{"formula": "[PtCl4]²⁻ in aqueous solution", "case": "square-planar geometry, singlet state", "xc": "B3LYP-D4/C-PCM with 12 explicit outer waters", "average platinum–chlorine bond length [Å]": 2.356, "number of H-bonds donated by the solute to the outer waters": 0.00, "n_HB accepted from outer-shell waters": 9}